Computed values

crystal  space group  theory  transverse speed of sound in a polycrystal [km/s]  elastic Debye temperature [K]
La2ScAlO6  C2/m  GGA-PBEsol  3.728  542.6